| compound | symmetry | case | method | remark | result |
|---|---|---|---|---|---|
| Cu | Fm-3m | freestanding 0.76 nm (110) film, 6 atomic layers, 300 K, current along [001] | PBEsol on rescaled r²SCAN geometries | not checked against measurements | ballistic conductance per width G/W at -0.2 eV relative to the Fermi level 9.76 G₀/nm; ballistic conductance per width G/W at -0.1 eV relative to the Fermi level 9.97 G₀/nm; ballistic conductance per width G/W at +0.1 eV relative to the Fermi level 10.3 G₀/nm; ballistic conductance per width G/W at +0.2 eV relative to the Fermi level 10.0 G₀/nm |
| NiAl | Pm-3m | freestanding 1.29 nm (100) film, 9 atomic layers, both faces Al-terminated, with 6.1 N atoms/nm² adsorbed in an ordered layer on the top face, 300 K, current along [010] | RPBE on rescaled r²SCAN geometries | not checked against measurements | ballistic conductance per width G/W at -0.2 eV relative to the Fermi level 13.3 G₀/nm; ballistic conductance per width G/W at -0.1 eV relative to the Fermi level 13.2 G₀/nm; ballistic conductance per width G/W at +0.1 eV relative to the Fermi level 14.6 G₀/nm; ballistic conductance per width G/W at +0.2 eV relative to the Fermi level 14.3 G₀/nm |
| Ru | P63/mmc | freestanding 1.49 nm (0001) film, 7 atomic layers, 300 K, current along [1-100] | PBEsol + non-self-consistent spin-orbit coupling on rescaled r²SCAN geometries | not checked against measurements | ballistic conductance per width G/W at -0.2 eV relative to the Fermi level 29.3 G₀/nm; ballistic conductance per width G/W at -0.1 eV relative to the Fermi level 30.9 G₀/nm; ballistic conductance per width G/W at +0.1 eV relative to the Fermi level 29.0 G₀/nm; ballistic conductance per width G/W at +0.2 eV relative to the Fermi level 28.9 G₀/nm |
| Ir | Fm-3m | freestanding 0.39 nm (100) film, 2 atomic layers, 300 K, current along [011] | PBEsol + non-self-consistent spin-orbit coupling on rescaled r²SCAN geometries | not checked against measurements; the relaxation wasn't fully converged; functionals differ widely on its moments | ballistic conductance per width G/W at -0.2 eV relative to the Fermi level 10.1 G₀/nm; ballistic conductance per width G/W at -0.1 eV relative to the Fermi level 10.8 G₀/nm; ballistic conductance per width G/W at +0.1 eV relative to the Fermi level 10.0 G₀/nm; ballistic conductance per width G/W at +0.2 eV relative to the Fermi level 8.80 G₀/nm |
| CoSi2 | Fm-3m | freestanding 1.77 nm (100) film, 13 atomic layers, both faces Si-terminated, 300 K, current along [011] | RPBE on rescaled r²SCAN geometries | not checked against measurements | G_ball/W 19.3 G₀/nm; area-specific ballistic conductance G_bal/A 0.834 ×10¹⁵ S/m²; bulk-normalized ballistic conductance per area 1.06; bulk-normalized conductivity (CRTA, same τ as bulk) 0.919 |
| Mo | Im-3m | freestanding 2.9 nm (110) film, 13 atomic layers, with 7.1 H atoms/nm² adsorbed in an ordered layer on the top face, 300 K, current along [1-1-1] | r2SCAN | not checked against measurements | ballistic conductance per width G/W at -0.2 eV relative to the Fermi level 39.3 G₀/nm; ballistic conductance per width G/W at -0.1 eV relative to the Fermi level 40.7 G₀/nm; ballistic conductance per width G/W at +0.1 eV relative to the Fermi level 44.5 G₀/nm; ballistic conductance per width G/W at +0.2 eV relative to the Fermi level 47.4 G₀/nm |